Simulation summary

crystal	system	theory	remark	result
bare (110) face of tungsten	reaction [C6H5N]H* + SiH(NMe2)3 → [C6H5N]SiH(NMe2)2* + HNMe2 (SiH(NMe2)3 = tris(dimethylamino)silane) at a full inhibitor layer of aniline (bound by aniline → C6H6N* + ½ H2; 2.7 per nm²), 1.48 nm² surface unit cell	r²SCAN+rVV10	-	Bader charge of the reacting H atom at the transition state 0.45 e; Bader charge of the reacting Si atom at the transition state 2.99 e
bare Pnma-NiSi(010) (b < a, c)	reaction Hf(NMe2)4 → C8H23HfN4* + H* (by C-H scission; Hf(NMe2)4 = tetrakis(dimethylamido)hafnium) at a full inhibitor layer of butanethiol (bound by BuSH → C4H9S* + H*; 4.4 per nm²), less one molecule per cell,, 1.13 nm² surface unit cell	r²SCAN+rVV10	not checked against measurements; crowded by its periodic images; the inhibitors move aside, over an unknown barrier; the reference layer relaxed to a lower form; the slab has a lower form	activation barrier (from the adsorbed state) 1.89 eV
bare Ru(0001)	reaction Ru(acac)2(CO)2 → Ru(acac)(CO)2* + acac* (Ru(acac)2(CO)2 = bis(acetylacetonato)dicarbonylruthenium) at a full inhibitor layer of butanethiol (bound by BuSH → C4H9S* + ½ H2; 5.7 per nm²), 1.57 nm² cell	r²SCAN+rVV10	not checked against measurements; a structure isn't fully relaxed; a surface atom is drawn up, over an unknown barrier; from a constrained structure, not a true saddle	transition-state energy (relative to the separated reactants) 7.16 eV; activation barrier (from the adsorbed state) 7.77 eV; shift of the transition-state energy by the inhibitor (inhibited less uninhibited surface, each at its best site) 10.65 eV
amorphous HfO2 with 6.7 F per nm²	reaction [C6H6N]H* + Ru(EtCp)2 → [C6H6N]Ru(EtCp)* + EtCpH (Ru(EtCp)2 = bis(ethylcyclopentadienyl)ruthenium) at a full inhibitor layer of aniline (bound by aniline → aniline*; 3.3 per nm²), less one molecule per cell,, 1.19 nm² cell, gas at 10 Pa	transition-state theory on HSE06-D3(BJ)//r²SCAN+rVV10	not checked against measurements; an unconfirmed saddle; one patch of a glass that a learned potential made; other bonds change too; the slab has a lower form; with estimated vibrations	log10 of the net rate per site in s⁻¹, ignoring competing reactions (150 °C) -27.5; log10 of the net rate per site in s⁻¹, ignoring competing reactions (250 °C) -22.4; log10 of the net rate per site in s⁻¹, ignoring competing reactions (350 °C) -19.0